| Formula | System | Functional | Remark | Result |
|---|---|---|---|---|
| bare RuAl(110) | Mg atom (bonded to 4 C, and to 2 Ru of the surface) of intact adsorbed MgCp2, coverage 1.00 per nm² | r2SCAN+rVV10 | partly dissociated, with a bond stretched by over 18%; at best metastable, as a reacted form is lower | d_min(Mg–C) 2.40 Å; largest bond length d(Mg–C) 2.42 Å; Mg–Ru bond length to the surface 2.71 Å; height along the surface normal, measured from the adsorbate-free slab's topmost heavy atom 2.4 Å |
| bare Rh(111) surface | Mg atom (bonded to 6 C, and to 3 Rh of the surface) of intact adsorbed MgCp2, adsorbed at an areal density of 1.01/nm² | r2SCAN+rVV10 | partly dissociated, with a bond stretched by over 18%; at best metastable, as a reacted form is lower | d_min(Mg–C) 2.38 Å; largest bond length d(Mg–C) 2.48 Å; shortest Mg–Rh bond length to the surface 2.61 Å; largest Mg(adsorbate)–Rh(surface) bond distance 2.73 Å; height along the surface normal, measured from the adsorbate-free slab's topmost heavy atom 2.2 Å |